Crystal	Symmetry	Method	Transverse acoustic velocity vT in polycrystalline form [km s⁻¹]	θD from elastic constants [K]
intermetallic Co4Ni5In	P4/mmm	DFT-r2SCAN	2.853	419.2